{"compound": "hydroxylated α-cristobalite SiO2(101) (single silanols, 4.9 OH/nm²)", "system": "band of the Si-O stretch of OH bonded to Si (mixed with the motion of the slab's own bonds; bend of OH bonded to Si; the higher in wavenumber of 2 such; 5 modes per cell) at the reacting site after the step O-H* + HfCp2Cl2 → O-Hf(C5H5)2Cl* + HCl, cell area 1.6 nm²", "method": "GGA-PBEsol", "remark": "not checked against measurements; the product may have lower forms", "infrared intensity (per cell, field normal to the surface) [km/mol]": 160}